DFT results

Task: estimate the r²SCAN molecular dynamics result for one impact of a neutral 50 eV Ar atom on bare monoclinic HfO2(-111) (incident at 75° from the normal, on a line that passes 1.67 Å from Hf 0.9 Å below the top and 1.94 Å from O 0.4 Å below the top, slab at 0 K, depths below the host's highest atom, negative above it) (remark: one trajectory, not a mean).
Answer: ΔPE at 133.2 fs 1.63 eV and ΔPE at 176.1 fs 1.63 eV

Task: estimate the r²SCAN molecular dynamics result for the recoil ejection of MoF from the surface of initially bare Mo(110), then modified (added F: 1.2 per nm²) (kick along the outward normal to the group MoF as a whole with ligands that it shared with its neighbours, which has 10 Mo-Mo and 2 F-Mo bonds to the surface and whose Mo lies 1.48 Å below the highest atom, 0.84 nm² cell at 0 K, one trajectory after a recoil of 9.008 eV).
Answer: ΔPE at 14.63 fs 1.24 eV, ΔPE at 29.58 fs 2.57 eV, ΔPE at 45.95 fs 3.95 eV, ΔPE at 62.73 fs 4.68 eV, ΔPE at 84.95 fs 6.03 eV and ΔPE at 111.1 fs 6.88 eV

Task: estimate the r²SCAN molecular dynamics result for the recoil ejection of SiCl from the surface of chlorine-terminated silicon (100) in the 2×1 reconstruction (one Cl at each end of every dimer) (kick 25° from the outward normal at a random open azimuth to the group SiCl as a whole, which has 3 Si-Si bonds to the surface and whose Si lies 1.94 Å below the highest atom, 1.18 nm² cell at 0 K, one trajectory after a recoil of 9.442 eV).
Answer: ΔPE at 145.93 fs 7.11 eV, ΔPE at 179.79 fs 7.11 eV, ΔPE at 214.77 fs 7.52 eV, ΔPE at 253.08 fs 6.85 eV and ΔPE at 292.35 fs 7.59 eV